Calculated properties

HSE06 predicts that the (110) surface of Pd2Au6Al in C2/m (5.8 Å film) (remark: doubtful) has an electronic DOS in a window of about ±0.2 eV centered on the Fermi energy of 0.225 states/eV per atom.

SOGGA gives the NbIr₅Ga₄ (110) surface in P4/mmm (8.3 Å film) (remark: doubtful) an electronic DOS in a window of about ±0.2 eV centered on the Fermi energy of 0.604 states/eV per atom.